First-principles data

According to r2SCAN, TaAs2 in C2/m has a shear modulus of 106 GPa, a Young's modulus of 255 GPa, a Poisson ratio of 0.20, a density of 10.1 g/cm³, a hydrostatic bulk modulus of 143 GPa and a universal anisotropy index of 0.26. As measured, it has a density of 10.34 g/cm³ (NbAs2 type, X-ray density, X-ray diffraction). At the r2SCAN level, Pt5BaSi2 in Immm, orthorhombic shows a shear modulus of 59.2 GPa, a Young's modulus of 155 GPa, a Poisson ratio of 0.31, a density of 13.7 g/cm³, a hydrostatic bulk modulus of 129 GPa and a universal anisotropy index of 0.57.